PBEsol run on EuIn2 in Imma (remark: doubtful) finished: electronic density of states near the Fermi level (within about 0.4 eV) = 2.120 states/eV per atom
PBEsol run on La2NiSn in Pnma, No. 62 finished: electronic density of states near the Fermi level (within about 0.4 eV) = 0.826 states/eV per atom